Computed values

Calculations on a neutral Hf-on-Co antisite in HfCo2 [Fd-3m] (24-atom cell, Hf-rich) with PET-OMat-S (machine-learned potential) yield a formation energy of 0.62 eV.

With DFT-HSE06, we obtain for a sheet of trigonal platinum disulfide [P-3m1] (2 layers thick) an electron affinity of 4.59 eV.

With PET-MAD-S 1.6 (machine-learned potential), we obtain for Al6PAs5 [Pm] a bulk modulus of 70 GPa.

With DFT-PBEsol, we obtain for Sb<sub>As</sub> in ThCr2Si2-type Ru<sub>2</sub>BaAs<sub>2</sub> [I4/mmm] (1 of 10 replaced) a density of states within about 0.4 eV of the Fermi level of 0.413 states/eV per atom.

Calculations on V<sub>Ta</sub><sup>×</sup> in ferroelectric lithium tantalate [R3c] (supercell size: 40 atoms) with DFT-PBEsol yield a theoretical widest gap near the Fermi level of 2.415 eV and a theoretical gap between filled and empty levels of 0.000 eV. In experiments on undoped LiTaO3 (R3c), the band gap is 4.6 eV.

Calculations on a sheet of tetragonal PbFBr [P4/nmm] (1L nanosheet) with rev-vdW-DF2 yield a theoretical smallest direct gap of 3.406 eV.

Calculations on tetragonal silver perrhenate [I4<sub>1</sub>/a] with DFT-r2SCAN yield a theoretical band gap of 2.47 eV.

With rSCAN, we obtain for orthorhombic Bi<sub>2</sub>Ca(001) surface [Cmcm] (thickness t = 9.0 Å) a density of states within about 0.2 eV of the Fermi level of 0.395 states/eV per atom.

With DFT-PBEsol, we obtain for Ga substituting for Si in MnSiN2 [Pna21] (1 in 8) (remark: doubtful) a net spin moment of the cell of 0.061 μB and a largest spin moment on one atom of 3.899 μB.

With DFT-PBEsol, we obtain for tetragonal Cd<sub>2</sub>Cs<sub>2</sub>I<sub>5</sub>Br [I4/mmm] a formation energy of -1.15 eV per atom.

Calculations on monoclinic RhRu [C2/m] with DFT-r2SCAN yield a density of states within about 0.2 eV of the Fermi level of 1.103 states/eV per atom and a mean Fermi velocity of 4.286 10⁵ m/s.

With DFT-r2SCAN, we obtain for rhombohedral SnMg<sub>2</sub>SiO<sub>6</sub> [R3] a lattice constant a of 5.028 Å and a lattice constant c of 13.63 Å.

With DFT-PBEsol, we obtain for rhombohedral antimony(11-20) surface (thickness t = 6.5 Å) an ionization energy of 4.57 eV.

Calculations on tetragonal Sn<sub>2</sub>Zr<sub>2</sub>Sr<sub>3</sub>BaO<sub>12</sub> [I4mm] with DFT-PBEsol yield an electron effective mass of 0.32 electron masses.

With DFT (LDA), we obtain for tetragonal Zn<sub>2</sub>CdS<sub>2</sub>Se(100) surface [I-4m2] (thickness t = 5.9 Å) an ionization energy of 5.81 eV.

With rev-vdW-DF2, we obtain for I substituting for S (next to 3 Sb) in SbNbS4 [P-6m2] (1 in 16) a density of states within about 0.4 eV of the Fermi level of 0.564 states/eV per atom.

Calculations on trigonal Si<sub>2</sub>CGe(11-20) surface [P3m1] (thickness t = 10.4 Å) with PW91 yield a theoretical band gap of 0.00 eV.

Calculations on trigonal hafnium oxide [P-3m1] with DFT (LDA) yield a formation energy of -3.58 eV per atom. When HfO2 (phase not stated) is measured, the formation enthalpy is -1118 kJ/mol.

Calculations on Br<sub>Se</sub> (site 1 of 2) in trigonal W<sub>2</sub>S<sub>3</sub>Se [P3m1] (1 of 6 replaced) with r2SCAN+D3(BJ) yield a lattice constant a of 3.196 Å, a lattice constant c of 25.19 Å, a mean distance from the doped site to its 3 nearest neighbours of 2.655 Å and a change in volume per atom of 0.038 %.

Calculations on the (010) surface of Ga3P2As [Imm2] (11.7 Å film) with DFT-PBEsol yield a surface energy of 0.87 J/m².

With DFT-PBEsol, we obtain for monoclinic SrBaF<sub>2</sub>I<sub>2</sub> [P2<sub>1</sub>/m] a volume of 34.4 Å³ per atom.

Calculations on a (110) film of indium arsenide (around 9 angstroms thick, outermost arsenic swapped out for phosphorus) with DFT-PBEsol yield an ionization energy of 5.12 eV.

With DFT-PBE, we obtain for a (110) film of tantalum (thickness ≈ 9 Å) a lattice constant a of 3.319 Å, a lattice constant b of 4.693 Å, a mean distance to the nearest neighbour of 2.789 Å and a height between the outermost atoms of 6.827 Å.

Calculations on Mo<sub>W</sub> in hexagonal WHfN<sub>2</sub> [P-6m2] (1 of 9 replaced) with DFT-PBEsol yield a substitution energy of -0.09 eV.

With AM05, we obtain for rhombohedral sodium bismuth titanate [R3] a theoretical widest gap near the Fermi level of 2.734 eV and a theoretical gap between filled and empty levels of 2.734 eV. In experiments on Na0.5Bi0.5TiO3 (alloy, R3c), the optical gap is 3.03 eV (ceramic, direct-gap Tauc plot, UV-visible Tauc plot).

Calculations on monoclinic CsGeBr<sub>2</sub>Cl(010) surface [Cm] (thickness t = 16.0 Å) with BLYP yield a theoretical smallest direct gap of 2.413 eV.

Calculations on monoclinic Ga<sub>2</sub>AsP(010) surface [Cm] (thickness t = 17.6 Å) with DFT-PBE yield an ionization energy of 4.97 eV.

With DFT-r2SCAN, we obtain for O substituting for N (site 2 of 2) in beta-Si3N4 [P63/m] (1 in 16) a substitution energy of 1.52 eV.

With PBE0@PBE, we obtain for fluorite cadmium fluoride(111) surface [Fm-3m] (thickness t = 12.7 Å) a theoretical band gap of 5.85 eV. Measurements on bulk CdF2 (cubic fluorite, Fm-3m) find a band gap of 8.0 eV.

With DFT-PBE, we obtain for the (11-20) surface of theta-TaN [P-6m2] (10.2 Å film) a work function of 4.43 eV. In the lab, TaN (phase not stated) shows a work function of 4.3 eV (film, approximate, gate metal).

Calculations on a sheet of WSeS [C2/m] (1 layer) with r2SCAN+rVV10+SOC (remark: doubtful: it includes the strain energy of another functional's geometry) yield a formation energy of -0.71 eV per atom.

With rev-vdW-DF2, we obtain for HfPtSe4 [P-3m1] a lattice constant a of 3.736 Å and a lattice constant c of 11.52 Å.